formula, symmetry, method, interlayer distance in the bulk crystal [angstrom], distance of closest approach between atoms of different layers [angstrom]
Mg2SnBi, Cmcm, r2SCAN+rVV10, 14.66, 3.49